{"formula": "MgZn3Te4", "sg": "P-43m", "case": "-3% biaxial strain in the (110) plane", "xc": "r2SCAN", "min. optical phonon freq. at Γ (imag. as negative) [cm-1]": 51.31, "mean clamped-ion dielectric constant": 7.062, "static refractive index n(0) averaged over directions": 2.657}
{"formula": "Sr2InSbO6", "sg": "C2/m", "xc": "TASK", "m_e* [mₑ]": 0.37}
{"formula": "Li7TaO6", "sg": "R3", "case": "ε_[0001] = -1.2%, uniaxial", "xc": "PET-MAD-S 1.6+D3(BJ) (machine-learned potential)", "E_strained − E_unstrained [meV atom⁻¹]": 0.677, "applied uniaxial stress (σ > 0 for tension) [GPa]": -1.982}
{"formula": "LaYCu2", "sg": "Amm2", "xc": "HSE06", "density of states within about 0.2 eV of the Fermi energy [states/eV per atom]": 0.700, "average electron speed at the Fermi level [10⁵ m/s]": 3.352}
{"formula": "RbHS", "sg": "P21/m", "case": "-1.5% biaxial strain in the (010) plane", "xc": "r2SCAN+D3(BJ)-ATM", "min. optical phonon freq. at Γ (imag. as negative) [cm-1]": 34.19, "mean clamped-ion dielectric constant": 2.711, "static refractive index n(0) averaged over directions": 1.646}
{"formula": "Mg6ZnS2Se5", "sg": "R3m", "xc": "PET-OMAD-S (machine-learned potential)", "B_0 [GPa]": 50}
{"formula": "InScO3", "sg": "P63/mmc", "xc": "PET-OMAD-S (machine-learned potential)", "B_0 [GPa]": 159}
{"formula": "GaAl2N3", "sg": "I4/mmm", "case": "(001) in-plane biaxial strain of -1.6%", "xc": "LDA", "E_strained − E_unstrained [meV atom⁻¹]": 7.015, "mean in-plane stress (negative in compression) [GPa]": -8.609}
{"formula": "Mg3Mn2HgS6", "sg": "P3m1", "xc": "PBEsol+SOC", "remark": "not the ground state", "magnetic moment per atom [Bohr magnetons per atom]": 0.83}
{"formula": "LuAgO", "sg": "P4/nmm", "xc": "rev-vdW-DF2", "calculated band-gap energy [eV]": 0.00}
{"formula": "CaHfAu2", "sg": "P4/mmm", "xc": "AM05", "heat of formation [eV/atom]": -0.60}
{"formula": "Ba3Ti2S6", "sg": "I4/mmm", "case": "(001) in-plane biaxial strain of -1%", "xc": "MACE-MPA-0 (machine-learned potential)", "E_strained − E_unstrained [meV atom⁻¹]": 1.673, "mean in-plane stress (negative in compression) [GPa]": -1.050}
{"formula": "W2Cr3Mo", "sg": "Amm2", "xc": "HSE06", "calculated band-gap energy [eV]": 0.00}
{"formula": "Pt2B", "sg": "P4/mmm", "xc": "PBEsol", "density of states within about 0.4 eV of the Fermi energy [states/eV per atom]": 0.284, "shear modulus (VRH average) [GPa]": 87.16, "Hill Young's modulus E_H [GPa]": 237.0, "largest normal-mode wavenumber at the simulation cell's Brillouin-zone center [cm-1]": 299.4, "Poisson's ratio (Voigt–Reuss–Hill average)": 0.360}
{"formula": "double perovskite Ba2ErBiO6", "xc": "r2SCAN", "density of states within about 0.2 eV of the Fermi energy [states/eV per atom]": 0.496, "spin polarization around the Fermi energy [%]": -99.98, "highest spin magnetic moment among all atomic sites [μB]": 2.936}
{"formula": "NbGa", "sg": "Cmcm", "case": "(010) in-plane biaxial strain of -1%", "xc": "PBEsol", "V/N [A^3/atom]": 16.0}
{"formula": "Ni8Li3Cu", "sg": "P-3m1", "xc": "HSE06", "remark": "doubtful", "heat of formation [eV/atom]": -0.03}
{"formula": "Zr3NiO", "sg": "Cmcm", "case": "+0.75% biaxial strain in the (010) plane", "xc": "r2SCAN", "min. optical phonon freq. at Γ (imag. as negative) [cm-1]": 89.38}
{"formula": "Mg3SSeTe", "sg": "Imm2", "xc": "PBEsol", "min. optical phonon freq. at Γ (imag. as negative) [cm-1]": 54.20, "mean clamped-ion dielectric constant": 4.963, "static refractive index n(0) averaged over directions": 2.228}
{"formula": "Cd2Si2PSb2As", "sg": "C2", "xc": "MACE-MPA-0 (machine-learned potential)", "V/N [A^3/atom]": 26.9}
{"formula": "Pb3MgSnS5", "sg": "R3m", "xc": "PBEsol", "min. optical phonon freq. at Γ (imag. as negative) [cm-1]": 35.70}
{"formula": "CaAgTeCl", "sg": "R-3m", "xc": "rVV10", "min. optical phonon freq. at Γ (imag. as negative) [cm-1]": 36.04}
{"formula": "Li2MgBr4", "sg": "Cmmm", "xc": "PET-OMat-S (machine-learned potential)", "V/N [A^3/atom]": 24.3}
{"formula": "WZnAl2", "sg": "I-4m2", "xc": "PBEsol", "density of states within about 0.2 eV of the Fermi energy [states/eV per atom]": 0.142}